Simulation summary

When SrMgIn2 [Fm-3m, #225] is calculated with r2SCAN+D3(BJ), the volume is 26.9 Å³/atom.